[r2SCAN] Fe in Cmcm (remark: doubtful): density of states within about 0.4 eV of the Fermi level = 1.223 states/eV per atom
[rev-vdW-DF2] NbWS3Se in C2/m (remark: doubtful): density of states within about 0.4 eV of the Fermi level = 0.466 states/eV per atom
[LDA] AlNbCo₆ in P4/mmm: density of states within about 0.4 eV of the Fermi level = 1.338 states/eV per atom, spin polarisation near the Fermi level = -13.43 %, largest spin moment on one atom = 0.593 μB
[r²SCAN+rVV10] dhcp Al in P63/mmc, neutral Al interstitial, 48-atom cell (remark: doubtful): density of states within about 0.4 eV of the Fermi level = 0.412 states/eV per atom
[r²SCAN+D3(BJ)] NbW₃S₈ in Pmm2, neutral vacant S site (Va(S)) (site 3 of 4), 24-atom supercell: density of states within about 0.4 eV of the Fermi level = 0.201 states/eV per atom
[PBEsol] rock-salt NbC in Fm3̄m (remark: doubtful): density of states within about 0.4 eV of the Fermi level = 0.364 states/eV per atom
[r2SCAN] Y₃Pd₄ in R3̄: density of states within about 0.4 eV of the Fermi level = 0.489 states/eV per atom
[r2SCAN] Pt₂Pd₂GeSi in Cm: density of states within about 0.4 eV of the Fermi level = 0.283 states/eV per atom